Computed values

* bare Pt(111) surface relative to amorphous SiO2 with 4.1 OH nm⁻², initial uptake of trichloro(cyclopentadienyl)hafnium with no inhibitor, precursor partial pressure 10 Pa: transition-state theory on r2SCAN+rVV10 (no better than guessing on published processes) (remark: this method missed its lab check on sticking probabilities; first steps on ideal surfaces, not a film's selectivity; one patch of a glass that a learned potential made; the slab has a lower form; this approach missed its lab check on selectivity; uptake on Pt(111) may be too high; uptake on SiO2 may be too low) log10(R_Pt(111)/R_SiO2) for uptake at 150 °C 1.2, log10(R_Pt(111)/R_SiO2) for uptake at 250 °C 2.2, log10(R_Pt(111)/R_SiO2) for uptake at 350 °C 2.8